Simulation summary

ScIn (space group P4/mmm) by r²SCAN => volume per atom 22.3 Å³ per atom
GaIn3Te4 (space group Cmcm) by HSE06 => volume per atom 32.4 Å³ per atom
ScGaAlN3 (space group P3m1) by PBEsol => volume per atom 9.6 Å³ per atom
Al2AsGaP2 (space group I-4m2) by PBEsol => volume per atom 21.1 Å³ per atom
As2EuMg2 (space group P-3m1), (0001) plane strained biaxially by -1% by PBEsol => volume per atom 23.1 Å³ per atom
Al5As2Bi2Sb (space group R3m) by HSE06 => volume per atom 27.6 Å³ per atom
AgMgVSO3 (space group P1) by MACE-MPA-0 (machine-learned potential) => volume per atom 18.7 Å³ per atom
CuPdRhZr (space group Pmmm) by PET-OMat-S (machine-learned potential) => volume per atom 15.4 Å³ per atom
Se6SnTi2 (space group R-3) by r²SCAN+D3(BJ) => volume per atom 23.6 Å³ per atom
TaW2 (space group Fd-3m) by HSE06 => volume per atom 17.2 Å³ per atom
AlCW2 (space group P63/mmc) by PBEsol => volume per atom 13.1 Å³ per atom
InNSc2Y (space group P4/mmm) by SevenNet-l3i5 (machine-learned potential) => volume per atom 19.8 Å³ per atom